Computed values

monoclinic Zn6SSe2Te3 (space group Pm, monoclinic)
functional: PBEsol
hole mass (harmonic mean over directions): 0.208 m_e
shear modulus (Hill average): 26.78 GPa
Young's modulus (Hill average): 69.61 GPa
Poisson's ratio (Hill average): 0.300
longitudinal speed of sound in a polycrystal: 4.139 km/s
transverse speed of sound in a polycrystal: 2.213 km/s

monoclinic AlBeSiPN2 (space group Cc, monoclinic)
functional: r²SCAN
hole mass (harmonic mean over directions): 0.849 m_e
highest zone-centre vibration of the computed cell: 762.9 cm⁻¹
energy of mixing from BeAlSiN3 and BeAlSiP3 in the Cc structure: 221.3 meV/atom

Zn5S2SeTe2 (space group R3m)
functional: PBEsol
hole mass (harmonic mean over directions): 0.225 m_e

Rb2Ca2AsSb (space group P4mm)
functional: PBEsol
remark: doubtful
hole mass (harmonic mean over directions): 1.517 m_e